First-principles data

Crystal, Symmetry, Method, Remark, Result
Hf₃PN₆, Cmc2₁, HSE06 with spin–orbit coupling, -, undoped carriers of each sign (300 K) 4.2e+21 per cm³; undoped carriers of each sign (600 K) 4.2e+21 per cm³; undoped carriers of each sign (900 K) 4.2e+21 per cm³
TiS, P6̄m2, r²SCAN with spin–orbit coupling, "The undoped crystal's own electrons and holes change the coefficient by 10 μV/K or more up to 10²⁰ per cm³ at 300 K, up to 10²¹ at 600 K and up to 10²¹ at 900 K, and the second set's often at heavier doping and lower temperature too. Those values hang on the overlap, and on giving electrons and holes the same relaxation time. r2SCAN can close a real gap. HSE06 gives these bands no gap", undoped carriers of each sign (300 K) 4.2e+20 per cm³; undoped carriers of each sign (600 K) 5.2e+20 per cm³; undoped carriers of each sign (900 K) 7e+20 per cm³
In₂CuPS₂, I4̄m2, r²SCAN with spin–orbit coupling, "The undoped crystal's own electrons and holes change the coefficient by 10 μV/K or more up to 10¹⁸ per cm³ at 300 K, up to 10¹⁹ at 600 K and up to 10²⁰ at 900 K, and the second set's often at heavier doping and lower temperature too. Those values, of which some even have their sign reversed, hang on the gap, and on giving electrons and holes the same relaxation time. r2SCAN usually makes a gap too narrow. HSE06 gives these bands a gap of 0.97 eV", undoped carriers of each sign (300 K) 7.4e+16 per cm³; undoped carriers of each sign (600 K) 2e+18 per cm³; undoped carriers of each sign (900 K) 8.6e+18 per cm³
Mg2Mo3O8, P63mc, HSE06 with spin–orbit coupling, -, undoped carriers of each sign (900 K) 1.8e+16 per cm³